First-principles data

crystal, symmetry, case, method, remark, ΔEf [eV]
Y5SiSe5, P-1, "neutral Y vacancy (site 3 of 3), 33-atom cell, from the pure elements", DFT (PBEsol), doubtful: it relaxed to a cell whose proportions differ from the given one's by over 8%, 4.44